Simulation summary

According to r2SCAN+rVV10, a self-standing TiO2(100) film of 6 cationic layers derived from the bulk brookite structure (1 O removed from each face of the 28 Å² slab cell with 2 F added for each one, indexed using cell edges of 9.2, 5.4 and 5.1 Å) (remark: the same calculation in HSE06 missed its lab check; the k-mesh can miss a band edge) has an ionisation energy (from the bulk band edge, mean of both faces) of 8.71 eV. According to ωB97X-D3(BJ), the gas-phase adduct of TaBr5 with HCOOH preceding protonolysis to Ta(HCOO)Br4 and HBr (spin singlet) has an entropy at 298 K and 1 bar relative to the separated reactants of -159.2 J/(mol K) and a total Hirshfeld charge on the first reactant's atoms of -0.20 e. At the r2SCAN+rVV10 level, one rhodium atom on an unsupported 1H-MoS2 monolayer with a pair of sulfur vacancies stacked directly above one another in the two faces (remark: not checked against measurements) shows a barrier to pass through the sheet from where it lands of 2.80 eV. At the rev-vdW-DF2 level, the reaction NbF5(g) + 9/2 SiH3N(CH3)2(g) → NbSi2(s) + 9/2 CH3NCH2(g) + 5/2 SiF2(g) + 9 H2(g) (remark: this method missed its lab check, putting depositions too far uphill) shows an electronic reaction energy of 6.62 eV, a reaction free energy with each gas at 1 bar (200 °C) of -0.91 eV, a reaction free energy with each gas at 1 bar (300 °C) of -2.23 eV and a reaction free energy with each gas at 1 bar (400 °C) of -3.57 eV. According to r2SCAN + T-matrix and Boltzmann transport, the P_O defect in β-Ga2O3 (P off-center from the threefold O site adjoining two tetrahedrally coordinated Ga, charge state -1, at 1×10²⁰ defects cm⁻³, excluding scattering by free carriers) (remark: this method missed its lab check on dopants that give free carriers; the defect's scattering is probably a little low) has a mean phonon-defect scattering rate from the force-constant change alone (1.5 THz) of 9.9 ns⁻¹, a mean phonon-defect scattering rate from the force-constant change alone (2 THz) of 72 ns⁻¹, a mean phonon-defect scattering rate from the force-constant change alone (3 THz) of 110 ns⁻¹, a mean phonon-defect scattering rate from the force-constant change alone (4 THz) of 100 ns⁻¹ and a mean phonon-defect scattering rate from the force-constant change alone (6 THz) of 96 ns⁻¹. According to DFT-r2SCAN, ZrO2 in the tetragonal P42/nmc structure with Y replacing 12.5% of the cations, charge-balanced by vacancies on 3.12% of the O sites (cell and ions relaxed to zero stress, single Zr28Y4O62 SQS cell) has a mean optical permittivity of 4.92. At the a mean-field microkinetic model on RPBE//rev-vdW-DF2 (worse than guessing on published processes) level, rhodium thermal ALD on the Rh(111) surface by alternating Rh(acac)(CO)2 and CH3CH(CH3)OH pulses (doses: 10 Pa for 2 s then 100 Pa for 10 s, with 5 s purges, acac: acetylacetonate) (remark: this model missed its lab check; the model has no sink for the precursor's carbon, so any that stays limits growth; saturation is unsure, as dense layers rebuild the surface; no growth of Rh, with solid C favoured; that may be false, as this functional puts deposition too far uphill) shows a net Rh growth per cycle (200 °C) of 0.00 atoms/nm², a net Rh growth per cycle (300 °C) of 0.00 atoms/nm² and a net Rh growth per cycle (400 °C) of 0.00 atoms/nm². According to DFT-PBEsol, t-Hf0.5Zr0.5O2 (space group P42/nmc) with 3.12% Si on cation sites and 3.12% uncompensated V_O per O site (cell and ions relaxed to zero stress, single Zr16Hf15SiO62 SQS cell) (remark: not checked against measurements) has a shortest edge of the pseudocubic cell of 5.043 Å, a middle edge of the pseudocubic cell of 5.050 Å and a longest edge of the pseudocubic cell of 5.151 Å. According to transition-state theory on RPBE//r2SCAN+rVV10, the reaction AsH2C(CH3)3(g) → AsHC(CH3)3* + H* (dissociative adsorption) at the two atoms of one dimer (bare Ge and bare Ge) on Ge(001)-(2×1) with all other surface sites capped by H (2.56 nm² supercell) (remark: r2SCAN+rVV10 missed its lab check on barriers) has a log10 of the rate constant of crossing the barrier in s⁻¹ (from the adsorbed state, 300 °C) of 8.7. According to r2SCAN+rVV10, Hf0.5Zr0.5O2:Ca (Pca2₁, 3.12% cation-site substitution, 1.56% of O sites vacant for charge balance) ((111) film, equibiaxial strain -3%, one SQS realization, cell contents Zr16Hf15CaO63) has a density of 8.258 g/cm³ and an effective polar phonon frequency of 312 cm-1. At the PBEsol ΔSCF on r2SCAN+rVV10 geometries level, a Hf atom (bonded to 4 F, and to 3 O of the surface) of intact adsorbed HfF4 on OH-terminated 4H-SiC(0001) (one OH per surface Si atom) (coverage = 1.02/nm2) (remark: its lab check passed, but had no case like this; an idealized termination; its calibration, in a metal, may not carry over; less sure for a transition metal in a compound) shows a core-level Hf 4f7/2 binding energy (from the vacuum level of the adsorbate-free surface, calibrated to one measured line) of 21.62 eV. According to DFT-r2SCAN, the As_Al defect in aluminum nitride AlN (charge -2, atom: Al with 5 N at 1.93 to 2.08 Å, 4.6 Å from the defect) has a Bader charge of Al (ground state) of 2.42 e and a change in the Bader charge of Al (from the perfect crystal) of 0.02 e. At the DFT-HSE06 level, Cr on In's site in ZnInGaO4 (R3m) (ordered model, neutral, 3 unpaired electrons) shows a distance from Cr to O (the 3 nearest O) of 2.05 Å, a stretching force constant between Cr and O (the 3 nearest O) of 2.7 eV/Å², a distance from Cr to O (the 4th to 6th nearest O) of 2.05 Å and a stretching force constant between Cr and O (the 4th to 6th nearest O) of 2.4 eV/Å². At the rev-vdW-DF2//r2SCAN+rVV10 level, the reaction SiMe3(NMe2) → C5H14NSi* + H* (by C-H scission, on the surface's metal atoms; SiMe3(NMe2) = (dimethylamino)trimethylsilane) on Ru(0001)-(2×2)-O (0.25 ML, hcp sites) (surface cell area 1.01 nm²) (remark: r2SCAN+rVV10 missed its lab check on barriers) shows an activation barrier (from the adsorbed state) of 0.36 eV and a transition-state energy (relative to the separated reactants) of -0.54 eV. According to r2SCAN+rVV10, the reaction Si-O + NH3 → Si-NH2 + H-O of one molecule with one Si-O bond in vitreous Al2SiO5 (in the pre-reaction complex at a representative 1.61 Å Si–O bond, attacked Si coordinated by 4 O, leaving O by 1 Si and 1 Al at 150° to the bond) (remark: a learned potential made the glass; other bonds change too) has a distance from the attacked Si to the leaving O of 1.63 Å, a distance from the attacked Si to the molecule's N of 2.80 Å, a distance from the molecule's N to the transferred H of 1.01 Å and a distance from the leaving O to the transferred H of 2.00 Å. At the PBE0-D3(BJ)//ωB97X-D3(BJ) level, the homogeneous gas-phase protolytic reaction between Ir(CH2CHCH2)(CO)3 and N2H4 producing Ir(NH2NH)(CO)3 and CH3CHCH2 (remark: the same calculation in ωB97M-V missed its lab check on transition metals' reaction enthalpies) shows a reaction enthalpy at 298 K of 27.5 kJ/mol.